DFT results

orthorhombic GaIn3PAs3 in Pmm2, -1% biaxial strain in the (001) plane; PBEsol; maximum first-shell bond length around indium: 2.630 angstrom; relative change in the (001) interplanar spacing: 1.065 %
monoclinic ordered In0.5Ga0.5N in Cm, -1.5% uniaxial strain along [100]; PBE; maximum first-shell bond length around indium: 2.202 angstrom; strain averaged over the two transverse directions: 0.406 %
In2Al8P5Sb5 in Cm, +4.5% uniaxial strain along [010]; r²SCAN; maximum first-shell bond length around indium: 2.801 angstrom; strain averaged over the two transverse directions: -1.159 %
monoclinic In4AsPSb2 in Pm, +1% uniaxial strain along [100]; PBE; maximum first-shell bond length around indium: 2.878 angstrom; strain averaged over the two transverse directions: -0.338 %
NiAuIn2 in P2/m, -1.5% biaxial strain in the (100) plane; PBEsol; maximum first-shell bond length around indium: 2.980 angstrom; relative change in the (100) interplanar spacing: 1.853 %
orthorhombic AlIn2N3 in Cmc2_1, +0.75% biaxial strain in the (100) plane; PBEsol; maximum first-shell bond length around indium: 2.193 angstrom; relative change in the (100) interplanar spacing: -0.594 %
monoclinic InCu2ScO4 in C2/m, -0.75% uniaxial strain along [001]; r²SCAN; maximum first-shell bond length around indium: 2.188 angstrom; strain averaged over the two transverse directions: 0.180 %
orthorhombic Sn2In3Pt3 in Pmm2, -0.5% biaxial strain in the (100) plane; PBE (remark: doubtful: the k-mesh, or the interpolation on it, may be too coarse); maximum first-shell bond length around indium: 3.204 angstrom; relative change in the (100) interplanar spacing: 0.538 %
orthorhombic InBAsP in Pmn2_1, -0.8% biaxial strain in the (001) plane; PBEsol; maximum first-shell bond length around indium: 2.614 angstrom; relative change in the (001) interplanar spacing: 0.657 %
Rh2O3(II)-type In2O3, -1.5% biaxial strain in the (100) plane; PBE; maximum first-shell bond length around indium: 2.372 angstrom; relative change in the (100) interplanar spacing: 1.710 %
orthorhombic AlGaIn2As4 in Pmm2; PBEsol; maximum first-shell bond length around indium: 2.614 angstrom
Sc3InN4 in C2/m, +0.8% biaxial strain in the (100) plane; PBE; maximum first-shell bond length around indium: 2.358 angstrom; relative change in the (100) interplanar spacing: -0.369 %
monoclinic InCu2LaO4 in C2/m, -2% biaxial strain in the (001) plane; PBE; maximum first-shell bond length around indium: 2.257 angstrom; relative change in the (001) interplanar spacing: 2.408 %
monoclinic AlIn2Sc2N5 in C2/m, -0.75% uniaxial strain along [010]; r²SCAN; maximum first-shell bond length around indium: 2.387 angstrom; strain averaged over the two transverse directions: 0.162 %
ScInSiGeO7 in P1, -1.2% biaxial strain in the (001) plane; PBEsol; maximum first-shell bond length around indium: 2.286 angstrom; relative change in the (001) interplanar spacing: 1.211 %
InB3N3Sb in Pmm2, at 8 GPa; PBE+D3(BJ); maximum first-shell bond length around indium: 2.218 angstrom; volumetric strain: -26.35 %
orthorhombic ordered Sc0.8In0.2N in Immm; PBE; maximum first-shell bond length around indium: 2.347 angstrom
orthorhombic BiInCu6 in Pmm2, +2.4% biaxial strain in the (001) plane; PBE; maximum first-shell bond length around indium: 2.964 angstrom; relative change in the (001) interplanar spacing: -3.239 %
monoclinic InSc3YN5 in Cm, +3.6% uniaxial strain along [010]; LDA; maximum first-shell bond length around indium: 2.397 angstrom; strain averaged over the two transverse directions: -0.753 %
monoclinic In2GeSiO7 in Cm, -0.75% biaxial strain in the (001) plane; PBEsol; maximum first-shell bond length around indium: 2.246 angstrom; relative change in the (001) interplanar spacing: 0.774 %
monoclinic AlIn3P2As2 in Cm, -1% biaxial strain in the (001) plane; PBEsol; maximum first-shell bond length around indium: 2.654 angstrom; relative change in the (001) interplanar spacing: 0.916 %
orthorhombic AlIn2P2Sb in Imm2, +1.5% biaxial strain in the (100) plane; PBEsol; maximum first-shell bond length around indium: 2.770 angstrom; relative change in the (100) interplanar spacing: -0.960 %
orthorhombic In5Sb4Bi in Imm2, -1.5% biaxial strain in the (001) plane; PBEsol; maximum first-shell bond length around indium: 2.883 angstrom; relative change in the (001) interplanar spacing: 1.667 %
InTaO4 in Cmmm, -2% biaxial strain in the (100) plane; PBE; maximum first-shell bond length around indium: 2.200 angstrom; relative change in the (100) interplanar spacing: 0.788 %
orthorhombic GaIn3P3As in Pmm2; PBEsol; maximum first-shell bond length around indium: 2.604 angstrom
YSc2InN4 in Pmm2, +2.4% biaxial strain in the (001) plane; PBE; maximum first-shell bond length around indium: 2.439 angstrom; relative change in the (001) interplanar spacing: -1.169 %
In3GaP2As2 in Cm, -1% uniaxial strain along [010]; r²SCAN; maximum first-shell bond length around indium: 2.644 angstrom; strain averaged over the two transverse directions: 0.257 %
orthorhombic Hf2InKSe6 in Amm2, at 2 GPa; PBEsol (remark: doubtful: the cell's symmetry or starting geometry may have kept it from a lower structure); maximum first-shell bond length around indium: 2.825 angstrom; volumetric strain: -3.744 %
orthorhombic Al4GaInP6 in C222; PBEsol; maximum first-shell bond length around indium: 2.514 angstrom
monoclinic In6Te7 in P2_1/m, at 6 GPa; PBEsol; maximum first-shell bond length around indium: 3.716 angstrom; volumetric strain: -11.83 %
orthorhombic GaIn3Te2Se2 in F222, -1% uniaxial strain along [001]; r²SCAN; maximum first-shell bond length around indium: 3.519 angstrom; strain averaged over the two transverse directions: 0.207 %
monoclinic AlGa3In2P6 in Cm, -3% uniaxial strain along [010]; PBEsol; maximum first-shell bond length around indium: 2.536 angstrom; strain averaged over the two transverse directions: 0.717 %